According to DFT-r2SCAN, the Ti10OsSb5(411) surface in I422, tetragonal has a surface energy of 1.6 J/m2.
At the r²SCAN+rVV10 level, the 15R-zinc sulfide(10-11) surface shows a surface energy of 0.8 J/m2.
According to DFT-r2SCAN, the Ti6PdIn(100) surface in Pm-3, cubic has a surface energy of 1.9 J/m2.
At the DFT-r2SCAN level, the AgPtO2(100) surface in P2/m, monoclinic (remark: may be polar) shows a surface energy of 0.9 J/m2.
According to DFT-r2SCAN, the (331) surface of Pb in Fm-3m has a surface energy of 0.3 J/m2. Experiment gives Pb (Fm-3m) a mean surface energy of 0.62 J/m² (high temperature, printed temperature unit doubtful).
According to DFT-r2SCAN, the Fe6Ga(311) surface in C2/m, monoclinic has a surface energy of 2.2 J/m2.
According to DFT-PBEsol, the β-Ti3Au(110) surface in Pm-3n, cubic has a surface energy of 2.5 J/m2.
According to DFT-PBEsol, the Ta2CrB2(100) surface in P4/mbm, tetragonal (no spin) has a surface energy of 4.1 J/m2.
According to DFT-r2SCAN, the scandium carbodiimide(11-20) surface in R-3c, rhombohedral has a surface energy of 0.7 J/m2.
At the DFT-PBEsol level, the Ni3Sn4(001) surface in C2/m, monoclinic (no spin) shows a surface energy of 1.1 J/m2.
At the DFT-r2SCAN level, the zinc-blende gallium arsenide(100) surface shows a surface energy of 1.0 J/m2. Experimentally, GaAs (F-43m) has a surface energy of 0.76 J/m² ((110) face, fracture surface energy).
At the DFT-r2SCAN level, the spinel magnesium cobaltite(211) surface (no spin) (remark: may be polar) shows a surface energy of 2.4 J/m2.
At the DFT-r2SCAN level, the half-Heusler MgPtSb(100) surface shows a surface energy of 1.1 J/m2.
According to DFT-r2SCAN, the Fe6Co(02-21) surface in R-3m, rhombohedral has a surface energy of 2.7 J/m2.
According to DFT-r2SCAN, the CaAsP2(1-10) surface in P-1, triclinic has a surface energy of 0.6 J/m2.
At the r²SCAN+rVV10 level, the SnSiTe3(10-13) surface in P-31m, trigonal shows a surface energy of 0.3 J/m2.
At the DFT-r2SCAN level, the h-ScRuSi(20-21) surface shows a surface energy of 2.2 J/m2.
At the DFT-r2SCAN level, the ThFe4Co(10-11) surface in P-6m2, hexagonal shows a surface energy of 2.1 J/m2.
According to DFT-r2SCAN, the Nd4ZnS3(100) surface in I4/mmm, tetragonal has a surface energy of 0.7 J/m2.
At the DFT-r2SCAN level, the (110) surface of Ru2MnAl in Fm-3m shows a surface energy of 2.6 J/m2.
At the DFT-r2SCAN level, the V2RuN(10-11) surface in P63/mmc, hexagonal shows a surface energy of 2.5 J/m2.
According to DFT-r2SCAN, the (101) surface of ZnSb2O6 in P42/mnm has a surface energy of 1.4 J/m2.
According to r²SCAN+rVV10, the ordered SnTe0.25Se0.75(001) surface in Pm, monoclinic has a surface energy of 0.3 J/m2.
According to r²SCAN+rVV10, the (100) surface of As2TeSe2 in C2/m has a surface energy of 0.2 J/m2.